N12 predicts that a (100)-oriented slab of MgRuGa (~10 Å thick, indexed on the ordered crystal's axes, outermost Ga replaced by Al) has a DOS within ~0.2 eV of EF of 0.579 states/eV per atom.